{"formula": "Sr2SnO4", "sg": "Cmce", "case": "Mn substituting for Sn, 1 in 4", "xc": "BEEF-vdW", "net spin moment of the cell [μB]": 3, "largest spin moment on one atom [μB]": 2.717}
{"formula": "monoclinic C1 Si8 Sn1", "sg": "Cm", "case": "Vac_{Si}⁰ defect (site 7 of 8), 30-site supercell", "xc": "mBEEF", "density of states within about 0.4 eV of the Fermi level [states/eV per atom]": 0.288}
{"formula": "tetragonal Cr1 V4 W3(110) surface", "sg": "P4/mmm", "case": "4.3 Å thick layer", "xc": "HSE06", "remark": "doubtful: it includes the strain energy of another functional's geometry", "surface energy [J/m2]": 3.31}
{"formula": "tetragonal Ag1 In4 Zr5(101) surface", "sg": "P4/mmm", "case": "9.2 Å thick layer", "xc": "r2SCAN+rVV10", "work function [eV]": 3.79}
{"formula": "monoclinic F6 H1 Hg1 Li2", "sg": "C2/m", "case": "Vac_{Li}⁰ defect, relative to the pure elements, supercell of 30 atoms", "xc": "r2SCAN", "remark": "doubtful", "defect formation energy [eV]": 6.49}
{"formula": "tetragonal Hg4 Mg2 Mn1 Te8 Zn1", "sg": "I-42m", "xc": "LDA", "largest spin moment on one atom [μB]": 4.400}
{"formula": "Mg2 Sc2 Zr1", "case": "(001)-oriented slab, with a thickness of about 11 Å, orientation given in the ordered crystal's own axes", "xc": "PBEsol", "lattice constant a [Å]": 3.217, "mean distance to the nearest neighbour [Å]": 3.146, "height between the outermost atoms [Å]": 8.703}
{"formula": "anti-ThCr2Si2-type Gd2BiO2(100) surface", "case": "7.7 Å thick layer", "xc": "HSE06", "largest spin moment on one atom [μB]": 6.928}
{"formula": "monoclinic In5 O9 Y1", "sg": "Cm", "xc": "r2SCAN", "volume [Å³/atom]": 12.6}
{"formula": "tetragonal Al1 Au4 Ba2 Ge3", "sg": "P-4m2", "case": "Ba_{i}⁰ defect, 30-site supercell", "xc": "AM05", "density of states within about 0.4 eV of the Fermi level [states/eV per atom]": 0.428}
{"formula": "tetragonal Ga1 In3 P4", "sg": "P-4m2", "case": "Vac_{P}⁰ defect (next to 2 Ga and 2 In), relative to the pure elements, supercell of 32 atoms", "xc": "r2SCAN", "defect formation energy [eV]": 3.18}
{"formula": "orthorhombic In2 Ni1(010) surface", "sg": "Fddd", "case": "11.7 Å thick layer", "xc": "HSE12", "calculated band gap [eV]": 0.00}
{"formula": "tetragonal Ba2 Ga1 Pd4 Zn3", "sg": "P-4m2", "case": "Vac_{Zn}⁰ defect (4-fold site), relative to the pure elements, supercell of 30 atoms", "xc": "PBEsol", "defect formation energy [eV]": 1.11}
{"formula": "rhombohedral C1 Cd1 N2(10-10) surface", "sg": "R-3m", "case": "6.1 Å thick layer", "xc": "r2SCAN", "calculated band gap [eV]": 0.83}
{"formula": "ZnSiO3", "sg": "Ibam", "case": "Sb substituting for Si, 1 in 8", "xc": "HSE06", "substitution energy [eV]": 6.39}
{"formula": "TlFeSe2", "sg": "C2/m", "case": "(100) surface, 10.3 Å film", "xc": "HSE06", "remark": "not the ground state; doubtful: it includes the strain energy of another functional's geometry", "surface energy [J/m2]": 0.09}
{"formula": "tetragonal La2 Mg1 Y1(110) surface", "sg": "P4mm", "case": "5.2 Å thick layer", "xc": "HISS", "calculated band gap [eV]": 0.00}
{"formula": "γ′-NbCo3", "xc": "HSE06", "calculated band gap [eV]": 0.00}
{"formula": "tetragonal Ag3 Ca4 Mg1", "sg": "P4/mmm", "case": "Li_{Ag} defect (site 2 of 3), 1/12 substitution", "xc": "r2SCAN+D3(BJ)", "density of states within about 0.4 eV of the Fermi level [states/eV per atom]": 0.704}
{"formula": "trigonal Co1 Fe1 Ni3", "sg": "P3m1", "xc": "PBEsol", "density of states within about 0.4 eV of the Fermi level [states/eV per atom]": 1.216, "spin polarisation near the Fermi level [%]": -50.36, "largest spin moment on one atom [μB]": 2.380}
{"formula": "orthorhombic Co1 Sn4(110) surface", "sg": "Ccce", "case": "5.4 Å thick layer", "xc": "PBEsol", "density of states within about 0.2 eV of the Fermi level [states/eV per atom]": 0.673}
{"formula": "Ni2SiO4", "sg": "Fd-3m", "case": "Rh substituting for Ni, 1 in 16", "xc": "r2SCAN", "remark": "doubtful", "lattice constant a [Å]": 8.066, "mean distance from the doped site to its 6 nearest neighbours [Å]": 2.139, "change in volume per atom [%]": 0.899}
{"formula": "cubic Ir3 Mn1(111) surface", "sg": "Pm-3m", "case": "6.5 Å thick layer", "xc": "BEEF-vdW", "density of states within about 0.2 eV of the Fermi level [states/eV per atom]": 1.364, "spin polarisation near the Fermi level [%]": 15.85, "largest spin moment on one atom [μB]": 3.561}
{"formula": "SrGaSi", "sg": "P-6m2", "case": "(11-20) surface, 10.4 Å film", "xc": "r2SCAN+rVV10", "surface energy [J/m2]": 1.01}